Computed values

Q: What does BLYP give for niobium(IV) selenide in P4_2/mnm (P = 2.5 GPa)?
A: The density of states within about 0.2 eV of the Fermi level is 0.684 states/eV per atom.

Task: estimate the GFN1-xTB (tight binding) result for WC-type zirconium monosulfide ((10-10) in-plane biaxial strain of +2%).
Answer: density of states within about 0.2 eV of the Fermi level 1.533 states/eV per atom, mean Fermi velocity 0.627 10⁵ m/s, energy relative to the unstrained cell 6.274 meV/atom and mean in-plane stress, positive in tension 2.307 GPa